At the vdW-DF3-opt1 level, NbS [P3m1, No. 156] shows a DOS within ~0.4 eV of EF of 0.607 states/eV per atom.

According to r2SCAN, a neutral oxygen-site vacancy (site 2 of 3) in BaNb₂O₈Sn [P-1, No. 2] (vs. pure elements, 36 atoms/cell) has an energy of formation of 5.82 eV.

At the HSE06 level, ordered AlGaSe₂Te₀.₅S₀.₅ [P1, No. 1] shows a V/N of 28.3 Å^3/atom.

According to MACE-MPA-0 (machine-learned potential), the (10-10) surface of Bi₂Sr₆Zn [P-62m, No. 189] (d_slab = 7.6 Å) has an E_surf of 0.37 J/m².

According to HSE03, La3PbC [Pm-3m] has a DOS within ~0.4 eV of EF of 0.456 states/eV per atom.

According to rev-vdW-DF2, the (0 0 1) surface of Nb₂Pt₃ [Immm, No. 71] (d_slab = 21.2 Å) has a DOS within ~0.2 eV of EF of 0.895 states/eV per atom.

According to HSE12, the (010) surface of Cu2TeSe3 [Cc] (5.7 Å film) has a valence band maximum below the vacuum level of 5.53 eV.

According to r2SCAN, the (1 1 1) surface of Ga₂OTi₆ [Fm-3m, No. 225] (d_slab = 9.3 Å) has an E_surf of 2.36 J/m².